Simulation summary

Crystal & Symmetry & System & Method & Remark & Result \\
\hline
interfacial C in the Cu(111)/SiO$_{2}$(0001) coincidence interface (crystalline SiO$_{2}$, α-quartz structure, O-terminated) & - & one solute atom per 0.66 nm², matched at 4:1 surface cells, rotated by 0°, SiO2 strained by 2.8% and 2.8% & r²SCAN & this method missed its lab check; an idealized interface, with no sites tried inside the SiO2; a lower, rearranged form isn't counted; the fracture surfaces are metastable; the conductor would break within itself first; the bare oxygen-rich face may have a lower form & Rice-Wang change in the work of separation per solute atom (negative if embrittling) (solute on the Cu fracture surface) -0.69 eV; change in the work of separation per area (solute on the Cu fracture surface) -0.17 J/m² \\
non-crystalline InGaZnO$_{4}$ & - & Zn atom (bonded to 5 O; 3.90 Å from the defect) at interstitial H (charge -1; as H on metal; nearest metals In at 1.8 Å, Zn at 2.0 Å, Ga at 2.9 Å, Ga at 3.0 Å and Ga at 3.2 Å) & LAK on r²SCAN geometries & such values missed their lab check; a learned potential made the glass; usually not the lowest form at this charge; includes a lasting rearrangement of the glass & quadrupole coupling C_Q of ⁶⁷Zn -10.6 MHz \\
amorphous silicon oxycarbide with 9% C and no H (modelled as Si42C10O64) & - & one HF molecule, at one cell's bottleneck, in a ring of 7 Si and 7 O atoms, centred 2.3 Å from the nearest atom of the undisturbed glass, closest contact H to O 1.57 Å & PBE0-D3(BJ) on r²SCAN+rVV10 geometries & not checked against measurements; the glass is a bond-switching model; for the intact gas, which may also react with the glass & barrier to permeation (highest point of the easiest path through the glass, relative to the free gas) 0.06 eV; barrier to diffusion (highest point of the easiest path through the glass, relative to the lowest site) 0.49 eV \\
the gas-phase ion-pair formation e⁻ + BeCl2 → BeCl⁺ + Cl⁻ + e⁻ & - & - & r²SCAN-D4//ωB97X-D3(BJ) & not checked against measurements & thermochemical threshold energy at 0 K 10.64 eV \\
intermediate in the aqueous cleavage of the Si-H bond of Si(OSiH3)(SiH3)2-H (a cluster model of silicon's native oxide) by OH⁻ & - & 3 further explicit waters, etchant at 1 mol/L, associative path; at this point: adduct & B3LYP-D4/C-PCM & - & Si-H distance (bond to the leaving group) 1.484 Å \\
non-crystalline In$_{2}$O$_{3}$ & - & 14 O atoms (those within 4 Å of the defect) at an O vacancy holding one H (charge +1; as H on metal; the missing O was bonded to 4 In; nearest metals In at 2.2 Å, In at 2.2 Å, In at 2.4 Å, In at 2.6 Å and In at 3.6 Å) & r²SCAN & not checked against measurements; a learned potential made the glass; includes a lasting rearrangement of the glass; without the cell's charged background, about 0.2 eV higher per unit of positive charge & mean initial-state O 1s binding-energy shift (relative to the same atoms without the defect) 0.13 eV \\
tetragonal iridium dioxide & P4$_{2}$/mnm & F at a vacancy trap on the O sublattice, F next to 3 Ir and 1 O & r²SCAN & rough, from a coarse k-mesh & relaxation volume 2.6 Å³ \\
reaction chd* → cyclo[CH2CHCHCHCHCH]* + H* on Mo/N-terminated β-Mo2N(001) & - & chd: 1,3-cyclohexadiene & rev-vdW-DF2 & this method missed its lab check & activation barrier from the adsorbed reactant 0.61 eV; energy of the transition state relative to the gas-phase reactant -2.12 eV \\
an isolated pair of neutral Li and Zr atoms & - & lowest electronic state found, positive if the Zr end is positive & scalar-relativistic r²SCAN & - & dipole moment (0.1 Å apart) 0.48 D; dipole moment (0.125 Å apart) 0.47 D; dipole moment (0.15 Å apart) 0.48 D; dipole moment (0.2 Å apart) 0.54 D; dipole moment (0.25 Å apart) 0.62 D; dipole moment (0.3 Å apart) 0.69 D \\
cubic diamond (carbon) & - & single vacancy (V$_{\mathrm{C}}$), net spin 0 μB at charge +2 and 1 μB at charge +1 & HISS & such values missed their lab check & relaxation energy (charge +2, from the geometry of charge +1) 0.13 eV; Huang Rhys factor (charge +2, from the geometry of charge +1) 1.2; effective phonon energy (charge +2, along the +2/+1 configuration coordinate) 105 meV; relaxation energy (charge +1, from the geometry of charge +2) 0.13 eV; Huang Rhys factor (charge +1, from the geometry of charge +2) 1.2; effective phonon energy (charge +1, along the +2/+1 configuration coordinate) 106 meV \\
reaction Co(EtCp)2(g) → Co(s) + 19/2 C(s) + 9/2 CH4(g) & - & - & RPBE//rev-vdW-DF2 & this method missed its lab check, putting depositions too far uphill & electronic reaction energy -4.39 eV; reaction free energy with each gas at 1 bar (200 °C) -6.52 eV; reaction free energy with each gas at 1 bar (300 °C) -6.92 eV; reaction free energy with each gas at 1 bar (400 °C) -7.29 eV \\
ZrO$_{2}$, polar orthorhombic phase (Pca21) & - & (001) film at -3% biaxial strain, uniform polarization reversal through the tetragonal structure & PBEsol & the same calculation in r2SCAN+rVV10 missed its lab check; real films switch at far lower fields & intrinsic coercive field from the path's steepest slope (forward) 11.7 MV/cm; intrinsic coercive field from the path's steepest slope (backward) 11.7 MV/cm \\
diamond cubic elemental silicon & - & Se-vacancy complex (Se$_{\mathrm{Si}}$–V$_{\mathrm{Si}}$), charge 0, spin 1, about C3v symmetry, nucleus: Si with 4 Si at 2.36 to 2.37 Å, 3.99 Å from the atom with the most spin, mean of 6 alike & HSE06 & the ground state is unsure; the isotropic part lacks core polarization & isotropic ²⁹Si hyperfine coupling a -12.4 MHz; axial ²⁹Si hyperfine coupling b (A∥ = a + 2b) -2.03 MHz \\
dissociative (e,2e) reaction of gas-phase TiI3 leading to neutral TiI2 and the I⁺ ion & - & - & ωB97M-V//ωB97X-D3(BJ) & not checked against measurements; includes a large, rough spin-orbit shift & thermochemical threshold energy at 0 K 12.94 eV \\
m-HfO$_{2}$(010) with TiN(001) top and bottom electrodes and 7.5 additional O atoms per nm² & - & mean line of the regular Ti atoms inside the electrode in a stack & LAK ΔSCF on r²SCAN geometries & one small model of the interface & core-level Ti 2p3/2 binding energy (from the Fermi level, calibrated to one measured line) 455.02 eV \\
H interstitial at the SiO$_{2}$/Si$_{0.5}$Ge$_{0.5}$(001) interface (Si$_{0.5}$Ge$_{0.5}$ strained to Si) & - & 0.4 Å into the amorphous SiO2 from interface 1, bonded to 1 Si at charge +1, bonded to 1 Si at charge -1 & HSE06 & one site in one model & net spin moment (charge state -1) 0.00 μB; length of the H atom's shortest bond, to Si (charge state -1) 1.483 Å; intrinsic atomic orbital (IAO) charge of the H atom (charge state -1) -0.16 e \\